Simulation summary

[PBE0-D3(BJ)//ωB97X-D3(BJ)] reaction InH2(OH)(g) + e⁻ → InH2(g) + OH⁺(g) + 2e⁻ (remark: not checked against measurements): reaction threshold energy from thermochemistry at 0 K = 16.74 eV
[r2SCAN+rVV10] SiO2(101) (α-cristobalite, 4.9 NH2/nm²), gain peak (mostly the symmetric N-H stretch of NH2 bonded to Hf and Si) in the infrared difference spectrum (after less before, reacting groups only, field normal to the surface, 20 cm-1 line width) of the step N-H* + HfCl4 → N-HfCl3* + HCl, lateral cell size 1.6 nm² (remark: not checked against measurements; one of several forms of this termination; the product may have lower forms): ΔI_IR gained per cell (equal-height single line) = 1.0 km/mol
[r2SCAN+rVV10] MgCp2 adsorbed on chlorinated monoclinic HfO2(-111), with 2.3 terminal Cl and 6.9 bridging Cl per nm², molecular adsorption, coverage 0.76 nm⁻²: slab deformation energy = 0.01 eV, energy cost of distorting the adsorbate from its free geometry to its adsorbed geometry = 0.00 eV, interaction energy of the deformed adsorbate and surface = -0.53 eV, nonlocal vdW term of the adsorption energy = -0.34 eV
[r²SCAN] Ru at the coincidence interface of Cu(111) with Ru(0001), occupying the Cu lattice site 3.2 Å from the boundary plane, 0.72 nm² of interface per impurity atom, 13:12 surface cell coincidence, in-plane misorientation 16.1°, Ru slab strained by -2.7% and -2.7% (remark: not checked against measurements; an idealized interface, with no sites tried inside the Ru): energy of the segregated solute minus that of the solute on a substitutional site in bulk Cu = 0.02 eV
[rev-vdW-DF2//PBE0-D3(BJ)] the gas-phase reaction Mo(N(CH3)2)4 → Mo(N(CH3)2)3(CH3N) + CH3 (remark: not checked against measurements): reaction enthalpy at 298 K = 162.2 kJ mol⁻¹
[HSE06 on r2SCAN geometries] amorphous In-Ga-Zn oxide (In:Ga:Zn = 2:2:1), Ga atom (bonded to 5 O at 1.82 to 2.23 Å), defect-free, quenched sample 7 (remark: such values missed their lab check; a learned potential made the glass): ⁷¹Ga QCC (C_Q) = -29.4 MHz
[RPBE//r2SCAN+rVV10] Ge(100)-(2×1) with OH-Ge-Ge-H dimers, all oriented the same way along the row, reaction O-H* + GaMe3 → O-GaMe2* + CH4 (first ligand exchange), 1.28 nm² slab cell (remark: not checked against measurements): E_ads before reaction (negative = bound) = 0.11 eV, net reaction energy including product desorption, from separated reactants to separated products = -0.70 eV, energy change from the separated reactants to the separated products, at the energetically preferred site found = -0.99 eV, energy of reaction from isolated reactants to adsorbed products, before any product desorbs = -0.61 eV, desorption energy of the gaseous product = -0.09 eV
[PBEsol on r2SCAN+rVV10 geometries] freestanding (001)-oriented ZrO2 thin film 6 cation layers thick, cut from the ferroelectric orthorhombic Pca2_1 phase, [001] polar axis, two-sided H2O adsorption, 1 per side per 27 Å² cell, sides defined by the as-cut polarization (remark: the same calculation in r2SCAN+rVV10 missed its lab check; the film left that phase as it relaxed, and what it became depends on the search; rough, as the bare film leaves this phase): binding energy per adsorbed H2O relative to the pristine film (negative for favorable binding) = -1.895 eV
[r2SCAN on r2SCAN+rVV10 geometries] a-InGaZnO4 (6.9 OH/nm²), Mo atom (in HMoO3; bonded to 3 O, and to O of the surface) of the adsorbed product of the step O-MoO2Cl* + H2O → O-MoO2(OH)* + HCl (earlier: MoO2Cl2 binds at O-H and loses Cl as HCl), coverage 0.86 × 10¹⁴ cm⁻² (remark: one small patch, and a learned potential made the glass; the surface is metastable, as it has a lower form; the product may have lower forms): ground-state Bader charge of Mo = 2.67 e
[r2SCAN+rVV10 with HSE06 band edges] 2H-MoTe2 (space group P63/mmc), interstitial B, in the growth that favours it most, with chemical potentials relative to the elements of -0.23 eV for B (remark: a lower state may be missing; not checked against measurements): defect formation energy of the +1 charge state for E_F at the valence band edge = 0.94 eV, defect formation energy of the 0 charge state for E_F at the valence band edge = 1.65 eV, defect formation energy of the -1 charge state for E_F at the valence band edge = 2.49 eV, formation energy with the Fermi level at midgap = 1.53 eV
[r2SCAN + Landauer transport] the Σ7 (321)[-111] symmetric tilt grain boundary in fcc Ir (remark: this method missed its lab check): ASR (area-specific resistance) = 0.757 fΩ m², average electron reflection coefficient = 60.2 %, specific Landauer conductance (per unit area) = 0.7963 ×10¹⁵ S/m²
[DD-PBE0 on HSE06 geometries] β-N4Si3, point defect C_Si, charge -3, spin 1/2, about C1 symmetry, nucleus: Si with 4 N at 1.72 to 1.77 Å, 2.92 Å from the atom with the most spin (remark: this charge is never the stable one; the isotropic part lacks core polarization): isotropic HFCC of ²⁹Si = -24.4 MHz, axial component b of the ²⁹Si hyperfine tensor (A∥ = a + 2b) = -2.36 MHz
[r2SCAN ΔSCF on r2SCAN+rVV10 geometries] clean Si-Co-Si trilayer-terminated CoSi2(111), C atom (bonded to 3 H and C; one of 2 alike) of intact adsorbed HNEt2, coverage 0.91 × 10¹⁴ cm⁻² (remark: not checked against measurements; the hole is probably overscreened in this small cell): core-level C 1s binding-energy shift (relative to C bonded to 3 H and C in gaseous HNEt2, after adding the adsorbate-free surface's work function) = 0.05 eV, final-state (screening) part of the C 1s shift (relative to C bonded to 3 H and C in gaseous HNEt2, after adding the adsorbate-free surface's work function) = -1.75 eV
[r2SCAN-D4/SMD//B3LYP-D4 with no outer waters] aqueous conversion of [Fe(NO3)2(H2O)4]⁺ (octahedral, sextet, ligand bound by 2 O) to [Fe(NO3)2(H2O)4]⁺ (dodecahedral, sextet, ligand bound by 4 O), ligand, in any protonation state: nitrate (remark: not checked against measurements): ΔG⦵ at 25 °C = -5.5 kJ mol⁻¹
[r2SCAN+rVV10] (NH2 + H)/GaN(10-10) (one Ga-NH2 bond per top Ga, one N-H bond per top N), surface N atom (bonded to H and 3 Ga; donating an H bond to N; 1.8 Å below the surface's top heavy atom; one of 6 alike): bond length d(N-H) = 1.03 Å, shortest N–Ga bond length = 1.94 Å, length of the longest nitrogen–gallium bond = 1.96 Å, d(H···N) of the donated H-bond = 2.28 Å
[r2SCAN ΔSCF on r2SCAN+rVV10 geometries] clean Si(100)-p(2×2) surface with asymmetric dimers, S atom (bonded to 4 F, and to 2 Si of the surface) of intact adsorbed SF4, coverage 0.85 × 10¹⁴ cm⁻² (remark: not checked against measurements; at best metastable, as a reacted form is lower; less sure, as electrons probably drifted into a level that the hole pulls down): ΔE_B(S 2p3/2) relative to S bound to 4 F in SF4(g) = -5.20 eV, S 2p3/2 final-state shift (screening part only) vs. S bonded to 4 F in SF4(g) = -4.07 eV
[r2SCAN+rVV10//rev-vdW-DF2] solid C8H28N8Si (SMILES CN(C)N[Si](NN(C)C)(NN(C)C)NN(C)C), molecular solid crystallizing in P2/c, primitive cell containing 4 formula units (remark: the same calculation in rev-vdW-DF2 missed its lab check on differences between like compounds): energy of sublimation in the static-lattice approximation = 133.7 kJ mol⁻¹, ΔH_subl at 298 K (est., static energy less 2RT) = 128.7 kJ mol⁻¹
[r²SCAN] oxygen vacancy near the a-SiO2/a-InGaZnO4 interface, 0.1 Å into the amorphous SiO2 from interface 2, total charge +2, reaction: H in the O vacancy + H on a nearby anion → the vacancy + H2 (remark: one path at one site in one model; not checked against measurements): reaction energy ΔE_r (E_FS − E_IS) = 1.86 eV
[ωB97M-V/SMD//B3LYP-D4 with 12 explicit outer waters] [Ti(PO4)(OH)3(H2O)]²⁻ dissolved in water, octahedral, singlet, ligand bound by 2 phosphoryl O; ligand, in any protonation state: phosphate: total IAO charge on the outer water molecules = -0.40 e
[r2SCAN + SOC] AsIrLa (space group I4_1md), r2SCAN lattice parameters and atomic positions: ballistic-limit conductance per cross-sectional area, current crossing the (001) plane = 0.278 ×10¹⁵ S/m², ballistic-limit conductance per cross-sectional area, current crossing the (100) plane = 0.327 ×10¹⁵ S/m², ballistic-limit conductance per cross-sectional area, current crossing the (110) plane = 0.361 ×10¹⁵ S/m², ballistic-limit conductance per cross-sectional area, current crossing the (101) plane = 0.337 ×10¹⁵ S/m², ballistic-limit conductance per cross-sectional area, current crossing the (111) plane = 0.364 ×10¹⁵ S/m²
[TASK] O vacancy with 2 neighboring O replaced by 2 N, near the a-HfO2/a-InGa3Zn2O8 interface, 0.7 Å into the a-InGa3Zn2O8 from interface 1 (remark: one site in one model; one charge is only metastable; the defect moves or rebonds away from this site; includes a wider rearrangement of the stack; the same calculation in HSE06 missed its lab check): ε(0/-1) − E_VBM, a-InGa3Zn2O8 = 5.72 eV, ε(0/-2) − E_VBM, a-InGa3Zn2O8 = 3.81 eV
[HSE06 on r2SCAN geometries] amorphous gallium zinc oxide with an atomic Ga:Zn ratio of 1:1, O atom (neighbours Ga at 1.81 Å (which has 4 O), Ga at 1.85 Å (3 O), Ga at 1.92 Å (5 O); 3.21 Å from the defect) at an O vacancy (charge +1; the missing O was bonded to 2 Ga and 2 Zn; nearest metals Ga at 1.7 Å, Zn at 2.0 Å, Ga at 2.5 Å, Zn at 2.7 Å and Zn at 2.9 Å) (remark: not checked against measurements; a learned potential made the glass; this form is never the stable one in HSE06): ¹⁷O Fermi contact term = -26.9 MHz, smallest-magnitude principal component of the oxygen-17 hyperfine interaction = -17.5 MHz, intermediate-magnitude principal value of the ¹⁷O hyperfine tensor = -17.8 MHz, ¹⁷O hyperfine tensor eigenvalue of greatest magnitude = -45.2 MHz
[PBEsol (partly with r2SCAN force constants) + T-matrix and Boltzmann transport] zinc blende BP, point defect F_P, charge state 0, optimized geometry with off-center F, 1E20 defects/cc (remark: the same calculation in r2SCAN missed its lab check; from a small supercell, whose images affect the defect strongly): LTC at room temperature with a 20 nm boundary MFP = 23.6 W/mK, LTC at room temperature with a 100 nm boundary MFP = 46.2 W/mK, LTC at room temperature with a 1000 nm boundary MFP = 73.7 W/mK
[HISS] N occupying the oxygen site in amorphous 2:1:3 In-Ga-Zn oxide, O site, original bond lengths Ga–O 1.86 Å, Zn–O 1.99 and 2.07 Å, In–O 2.24 Å (remark: a learned potential made the glass; not checked against measurements, and a related check on crystals missed; one site in one model): transition level (+/−) below E_c = 1.67 eV, transition level (+/−) above E_v = 1.48 eV